DFT results

formula & symmetry & system & functional & remark & result \\
\hline
tetragonal Sr$_{2}$CaBN$_{3}$ & P4/mmm & - & DFT (PBEsol) & - & volume 16.1 Å³/atom \\
cubic La$_{5}$Ru$_{3}$Ga$_{2}$ & I2$_{1}$3 & Pb$_\text{Ga}$, 1 in 8 & DFT (PBEsol) & doubtful & substitutional energy 0.49 eV \\